Simulation summary

ordered Cd₀.₅Mg₀.₅S₀.₇₅Te₀.₂₅ (space group Pmmm, no. 47) by CHGNet 0.3.0 (machine-learned potential) -> V/N 21.7 Å³/atom